With rev-vdW-DF2, we obtain for an ordered monolayer of the phosphonic acid C6H6F9O3P (R-PO(OH)2 → RPO3H* + ½ H2, R = 1H,1H,2H,2H-perfluorohexyl) on clean aluminum (111) surface (2.9 molecules per nm², 1 per cell) (remark: not checked against measurements) a work function of the uncoated surface of 4.22 eV.
With r²SCAN, we obtain for an O atom (bonded to 1 In and 2 Ga; 2.99 Å from the defect) at interstitial H (charge -1; as H on metal; nearest metals Ga at 1.6 Å, Ga at 1.9 Å, Zn at 3.1 Å, In at 3.1 Å and Ga at 3.4 Å) in amorphous In-Ga-Zn oxide (In:Ga:Zn = 2:1:2) (remark: not checked against measurements; a learned potential made the glass; usually not the lowest form at this charge; includes a lasting rearrangement of the glass; without the cell's charged background, about 0.2 eV higher per unit of positive charge; with the core hole its sign may differ) an initial-state O 1s binding-energy shift (relative to its element's mean in the defect-free film) of 0.31 eV and an initial-state O 1s binding-energy shift (relative to the same atom without the defect) of -0.24 eV.
Calculations on Bi on Si's site next to interstitial N in diamond cubic Si (Fd-3m) (charge +1, spin 1/2, about Cs symmetry, nucleus: Si with 1 N at 1.76 Å and 3 Si at 2.33 to 2.41 Å, 3.08 Å from the atom with the most spin) with PBEsol on HSE06 geometries (remark: sensitive to the k-mesh) yield a net spin on the atom (in its Voronoi cell) of 0.024 electrons.
With r2SCAN on HSE06 geometries, we obtain for the sulfur-vacancy pair (SO–VO) in α-quartz SiO2 (P3_221) (charge +1, spin 1/2, about C1 symmetry, nucleus: Si with 2 O at 1.61 to 1.63 Å and 1 S at 2.10 Å, with the most spin) (remark: this charge is never the stable one; the isotropic part lacks core polarization) an isotropic ²⁹Si hyperfine coupling a of -1045 MHz and an axial ²⁹Si hyperfine coupling b (A∥ = a + 2b) of -57.8 MHz.
Calculations on the chlorine-carbon pair (Cl_C–C_i) in 4H-SiC (P6_3mc) (on the hexagonal site of C, net spin 0 μB at charge +1 and 1 μB at charge 0, in a metastable form at charge +1) with HISS + one-dimensional multiphonon theory with HSE06 coupling (remark: it has rearranged away from the named sites; from an extrapolated curve; such values missed their lab check badly, and real capture can be far faster) yield a direct multiphonon capture cross-section at 300 K (electron capture at charge +1) of 4.2e-14 cm².
Calculations on antimony incorporated on the nitrogen sublattice (SbN) in wurtzite AlN (P6_3mc) (net spin 2 μB at charge +2 and 1 μB at charge +1) with HISS (remark: the spin is unsure) yield a mass-weighted displacement ΔQ between the charge states (+2/+1) of 1.34 amu^½ Å and a largest displacement of an atom between the charge states (+2/+1) of 0.09 Å.
Calculations on an ordered monolayer of the phosphonic acid C8H19O3P (R-PO(OH)2 → RPO3H* + ½ H2, R = octyl) on clean palladium (111) surface (4.36 molecules per nm², 2 per cell) with rev-vdW-DF2 (remark: not checked against measurements; r2SCAN+rVV10's magnetism here may be an artefact) yield a reaction energy per molecule (from the uncoated surface and the gas, negative if favourable) of -1.55 eV, a reaction energy per area (from the uncoated surface and the gas, negative if favourable) of -6.7 eV/nm² and a work function of the uncoated surface of 5.56 eV.
Calculations on Mg_3 on clean rutile TiO2(110) (lowest heaped or upright form) with r2SCAN+rVV10 (remark: depends on the slab's thickness) yield a shortest Mg-Mg distance within the cluster of 3.02 Å, a shortest distance to a surface O atom of 1.95 Å, a net Bader charge on the cluster of 2.72 e, a net Hirshfeld spin moment on the cluster of 0.9 μB and an adhesion energy against the free cluster frozen in this shape (positive if bound) of 6.07 eV.
With r²SCAN, we obtain for V_O + F near the interface of m-HfO2(001) on amorphous SiO2 (0.5 Å into the monoclinic HfO2 from interface 2) (remark: one site in one model; includes a wider rearrangement of the stack; not checked against measurements) a binding energy (positive if bound) relative to a free F atom (charge +1 before and after) of 6.61 eV, a binding energy (positive if bound) relative to a free F atom (charge -1 before and after) of 7.32 eV, a binding energy (positive if bound) relative to a free F atom (charge -2 before and after) of 7.77 eV, a binding energy (positive if bound) relative to a free F atom (Fermi level at the VBM of monoclinic HfO2) of 4.11 eV, a binding energy (positive if bound) relative to a free F atom (Fermi level at mid-gap of monoclinic HfO2) of 6.40 eV and a binding energy (positive if bound) relative to a free F atom (Fermi level at the CBM of monoclinic HfO2) of 7.39 eV.
Calculations on the Mo impurity on the (111) surface of Ir (Fm-3m) (unreconstructed, with the B step (close-packed, with a triangular microfacet), on the vicinal (332) surface with terraces 12.5 Å wide, one Mo per 8.1 Å of step, with Mo in place of a top-layer Ir atom in the terrace's middle) with RPBE on rescaled PBEsol geometries yield a magnetic moment of Mo of 0.0 μB.
Calculations on the reaction Zn* + F* + Si(CH3)3(OCH3)(g) → Zn(OCH3)* + SiF(CH3)3(g) at the added Zn atom (originally bonded to 5 F) on ZnF2(110) with one added ZnF2 unit (1.65 nm² cell) with rev-vdW-DF2//r2SCAN+rVV10 (remark: not checked against measurements) yield a reaction energy of the ligand's uptake of -0.47 eV.
Calculations on the surface reaction NH3* + Cl* → NH2* + HCl* on D0₂₃-structured ZrAl3(110) terminated by Al with rev-vdW-DF2 (remark: not checked against measurements) yield a reaction energy (each species adsorbed separately) of 0.97 eV.
With LAK on r2SCAN geometries, we obtain for an O atom (bonded to 2 In and 1 Zn; 3.59 Å from the defect) at an O vacancy holding one H (charge -1; as H on metal; the missing O was bonded to 3 In and 1 Zn; nearest metals In at 1.6 Å, In at 2.0 Å, Zn at 2.3 Å, In at 2.7 Å and In at 3.6 Å) in amorphous ternary oxide containing indium and zinc in a mole ratio of 1 to 3 (remark: such values missed their lab check; a learned potential made the glass; it may ionize in a larger cell; metals trap two of the electrons, and in HSE06 such forms are almost never as stable as charge +1) a quadrupole coupling C_Q of ¹⁷O of 4.50 MHz.
Calculations on the magnesium-silicon pair (MgAl–SiAl) in rhombohedral perovskite AlLaO3 (charge 0) with r²SCAN (remark: such values missed their lab check, which had only other elements) yield an initial-state La 3d binding-energy shift from the perfect crystal (mean over 2 atoms 2.7 Å from the defect's centre) of 0.00 eV and an initial-state La 3d binding-energy shift from the perfect crystal (one atom 4.6 Å from the defect's centre) of 0.03 eV.
Calculations on an O atom (bonded to 1 Ga and 3 Zn; 2.76 Å from the defect) at an O vacancy (charge +2; the missing O was bonded to 1 Ga and 2 Zn; nearest metals Zn at 2.1 Å, Zn at 2.3 Å, Ga at 2.9 Å, Zn at 3.1 Å and Zn at 3.2 Å) in amorphous In-Ga-Zn oxide (In:Ga:Zn = 1:1:4) with HSE06 on r2SCAN geometries (remark: such values missed their lab check; a learned potential made the glass) yield a quadrupole coupling C_Q of ¹⁷O of 3.93 MHz.
With DD-PBE0 on HSE06 geometries, we obtain for the lanthanum-strontium pair (LaZr–SrHf) in ordered Hf0.5Zr0.5O2 (Pc) (polar orthorhombic phase, Hf and Zr in alternate (001) planes, charge 0, spin 1/2, about C1 symmetry, nucleus: Zr with 8 O at 2.03 to 2.59 Å, 2.2 Å from the atom with the most spin) (remark: the defect's images may have set the spin's place; the isotropic part is numerically unsure by about 3 MHz; the isotropic part lacks core polarization) an isotropic ⁹¹Zr hyperfine coupling a of 11.4 MHz.
Calculations on NiCl2(a) → NiCl(a) + Cl(a) on Si-terminated NiSi2(111) predosed to a coverage of 6.1 I atoms/nm² (1.15 nm² cell) with rev-vdW-DF2 (remark: this method puts whole depositions too far uphill; a bond is so stretched that an adsorbate may be little more than its pieces; an adsorbed state may be short-lived) yield a reaction energy (each species adsorbed separately) of -0.32 eV.
Calculations on the gallium-titanium pair (GaMg–TiMg) in MgO (Fm-3m) (charge -1, spin 1, about C2v symmetry, nucleus: Ti with 6 O at 2.16 to 2.28 Å, part of the defect and with the most spin) with DD-PBE0 on HSE06 geometries (remark: transition-metal guests' couplings missed their lab check; the orbital term is left out, and may be large) yield an axial ⁴⁷Ti hyperfine coupling b (A∥ = a + 2b) of -7.41 MHz.
With HSE06-D3(BJ)//r2SCAN+rVV10, we obtain for the etch step *Ga + *OH + HF(g) + NH3(g) → *Ga-F + H2O(g) + NH3(g) (HF turning OH into H2O, with NH3 as the proton's relay) on (0001) surface of GaN with three quarters of the topmost gallium atoms capped by OH and the remainder by H2O (1.05 nm² cell) (remark: not checked against measurements; a barrierless path may exist; a higher saddle may lie on the way; the polar slab has an unscreened field; the saddle covers only a later part of the step; the saddle may be that of another motion; the surface is metastable, as it has a lower form) an activation barrier (from an intermediate) of 0.36 eV, a transition-state energy (relative to the separated reactants) of -1.01 eV and an overall barrier (largest rise from any state to a later one, desorption included) of 1.20 eV.
With r2SCAN-D4/SMD//B3LYP-D4, we obtain for aqueous-phase rupture of the Sn–N linkage in SnF3-NHSn(OH)3, a molecular model of surface-oxidised tin nitride, by water alone (3 further explicit waters, in pure water, hydrolysis) (remark: this method missed its lab check; includes the metal's uptake of water; the metal may hold too few waters; forms with a further bridge, which can be much lower, were left out) a Gibbs energy of the reactant complex relative to the separated reactants (25 °C) of -201.7 kJ/mol, a Gibbs energy of the transition state relative to the separated reactants (Sn-N breaks, 25 °C) of -111.7 kJ/mol and a Gibbs energy of the product complex relative to the separated reactants (25 °C) of -201.0 kJ/mol.
Calculations on the iron-lithium pair (Fe_Ga–Li_i) in beta-Ga2O3 (C2/m) (charge +1, spin 5/2, on the Ga site with 6 O at a mean 2.00 Å, about C1 symmetry, nucleus: Fe with 6 O at 1.94 to 2.15 Å, part of the defect and with the most spin) with HSE (remark: transition-metal guests' couplings missed their lab check; the orbital term is left out, and may be large) yield a principal ⁵⁷Fe hyperfine value (smallest in size) of -20.6 MHz, a principal ⁵⁷Fe hyperfine value (middle in size) of -20.9 MHz, a principal ⁵⁷Fe hyperfine value (largest in size) of -20.9 MHz and a core-polarization part of the isotropic ⁵⁷Fe hyperfine coupling of -30.1 MHz.
Calculations on the third transition state in the aqueous cleavage of the Si-O bond of Si(NH2)2(OH)-OSiH3 (a cluster model of silicon oxynitride) by water (helped by NH3) (3 further explicit waters, etchant at 1 mol/L, associative path; at this point: 2 H transfers) with ωB97M-V/SMD//B3LYP-D4 yield a Si-O Wiberg bond order (bond to the leaving group) of 0.66, an intrinsic atomic orbital charge on the central Si of 1.82 e and an intrinsic atomic orbital charge on the leaving O of -1.02 e.
Calculations on wurtzite-type GaN with calcium substituted on 8.33% and titanium on 8.33% of the cation sites ((0001) film at 0% biaxial strain, one quasi-random Ga40Ca4Ti4N48 cell, single domain) with r2SCAN+rVV10 yield a clamped-ion piezoelectric constant e33 of -0.88 C/m², an internal-strain part of the piezoelectric constant e33 of 2.03 C/m² and a clamped-ion elastic constant C33 of 408 GPa.
Calculations on a Zn atom (bonded to 4 O at 1.98 to 2.05 Å) in non-crystalline In–Ga–Zn oxide with [In]:[Ga]:[Zn] = 5:1:6 (defect-free, quenched sample 7) with LAK on r2SCAN geometries (remark: such values missed their lab check; a learned potential made the glass; the sign means little, as η is near 1) yield a quadrupole coupling C_Q of ⁶⁷Zn of 14.0 MHz.
Calculations on an O atom (bonded to 1 Ga and 2 Zn; 2.85 Å from the defect) at an O vacancy (charge 0; the missing O was bonded to 1 In, 1 Ga and 1 Zn; nearest metals Ga at 1.7 Å, Zn at 1.7 Å, In at 2.2 Å, In at 3.0 Å and Zn at 3.3 Å) in non-crystalline In–Ga–Zn oxide with [In]:[Ga]:[Zn] = 2:1:3 with HSE06 on r2SCAN geometries (remark: such values missed their lab check; a learned potential made the glass) yield a quadrupole coupling C_Q of ¹⁷O of -4.06 MHz.
Calculations on OH⁻ attack on a SiH2(GeH3)-GeH3 cluster representing SiGe with Si–Ge bond rupture in aqueous medium (4 further explicit waters, etchant at 1 mol/L, associative path) with LC-ωPBE-D3(BJ)/SMD//B3LYP-D4 (remark: this method missed its lab check; the change with temperature is unreliable; ωB97M-V's barriers for Ge and SiGe are far above those from measured etch rates) yield a log10 of the Eyring rate per bond in s⁻¹ (80 °C, 1 mol/L of etchant) of 3.0.
Calculations on an O atom (of a hydroxyl; neighbours Zn at 1.91 Å (which has 5 O), In at 2.10 Å (5 O); H at 1.005 Å; 1.0 Å from the defect) at interstitial H (charge -1; as a hydroxyl; nearest metals Zn at 2.3 Å, Zn at 2.6 Å, In at 2.7 Å, In at 2.7 Å and In at 3.0 Å) in amorphous In-Zn oxide (In:Zn = 5:1) with LAK on r2SCAN geometries (remark: such values missed their lab check; a learned potential made the glass; it may ionize in a larger cell; metals trap two of the electrons, and in HSE06 such forms are almost never as stable as charge +1; includes a lasting rearrangement of the glass; the sign means little, as η is near 1) yield a quadrupole coupling C_Q of ¹⁷O of -4.96 MHz and a field-gradient asymmetry η of 0.77.
Calculations on CH3F adsorbed on Si-terminated ZrSi2(021) (axes c < a < b) with detailed balance with unit sticking on r2SCAN+rVV10//rev-vdW-DF2 (remark: the same calculation in rev-vdW-DF2 missed its lab check on binding energies) yield a log10 of the desorption rate constant in s⁻¹ (200 °C) of 11.6, a log10 of the desorption rate constant in s⁻¹ (300 °C) of 12.0 and a log10 of the desorption rate constant in s⁻¹ (400 °C) of 12.4.
With TASK, we obtain for O-site N with added F close to the a-Al2O3/a-InGaZnO4 interface (2.5 Å into the amorphous InGaZnO4 from interface 1) (remark: one site in one model; a metastable level in HSE06; includes a wider rearrangement of the stack; an unsure charge correction; the same calculation in HSE06 missed its lab check) a transition level above valence band of amorphous InGaZnO4 (+4/+3) of 1.39 eV and a transition level above valence band of amorphous InGaZnO4 (-1/-2) of 1.10 eV.
With r²SCAN, we obtain for an O atom (bonded to 1 In and 2 Ga; 2.64 Å from the defect) at an O vacancy with one H 2.6 Å away (charge -1; as H on metal; the missing O was bonded to 2 In and 1 Ga; the metals nearest to the vacant site are Ga at 1.6 Å, In at 1.9 Å, In at 2.0 Å, Ga at 3.6 Å and In at 3.7 Å) in amorphous ternary oxide containing indium and gallium in a mole ratio of 1 to 1 (remark: such values missed their lab check; a learned potential made the glass; metals trap two of the electrons, and in HSE06 such forms are almost never as stable as charge +1) a quadrupole coupling C_Q of ¹⁷O of 3.22 MHz and a field-gradient asymmetry η of 0.26.
Calculations on a C atom (in C2H5; bonded to 3 H and C) of reacted AlEt3 (split into C4H10Al (on Cu and O) and C2H5O (with O from the slab, with no bond to the surface)) on clean (111) surface of Cu2O (coverage 0.81 per nm²) with PBEsol ΔSCF on r2SCAN+rVV10 geometries (remark: not checked against measurements; another termination may be more stable; the surface is metastable, as it has a lower form; other products may be lower) yield a core-level C 1s binding-energy shift (relative to C bonded to 3 H and C in gaseous AlEt3) of -0.41 eV.
Calculations on a single Ni adatom on Pt(111) under 3% of biaxial compression with r2SCAN+rVV10 (remark: not checked against measurements) yield a hopping diffusion barrier in the easiest direction of 0.216 eV.